DFT results

CrMoO6 (space group P21/m) by rVV10 => ⟨d⟩ from the Cr site to its 5 NNs 1.813 Å